We ran r2SCAN ΔSCF on r2SCAN+rVV10 geometries on a surface Zn atom (bonded to 4 O; 1.3 Å below the adsorbate-free surface's top heavy atom; one of 3 alike) beside reacted AlMe3 (split into C2H6Al (on O) and CH3 (on Zn)) on hydroxylated wurtzite ZnO(0001), with 5.6 bridging OH per nm² (coverage 0.92 per nm²) (remark: its lab check passed, but had no case like this; the slab has an unscreened polarization field; the slab's own field lowers the top's lines by roughly 0.2 eV against the substrate's; other products may be lower) and found that its Zn 2p3/2 relative binding energy (substrate line set to zero) is 0.32 eV and its Zn 2p3/2 BE shift from the substrate line (initial-state part only) is 0.10 eV.